Simulation summary

formula, space group, theory, remark, formation energy from the elements [eV per atom]
CuAg7Ge, "Imm2, #44", PBEsol, -, 0.1
Cu6InSn, "P-6m2, #187", LDA, -, 0.0
CaLiP, "P6_3/mmc, #194", PBEsol, -, -1.0
Sc4TiVPt6, "C2/m, #12", AM05, doubtful: it includes the strain energy of another functional's geometry, -0.9
SrNiPtZn2, "Cmcm, #63", r2SCAN, -, -0.5
HfSe3, P21/m, r2SCAN+rVV10, -, -1.2
Mg3Co4Si4, I-43m, PBEsol, -, -0.4
Ca2ScAg3, "P4/mmm, #123", mBEEF, -, -0.4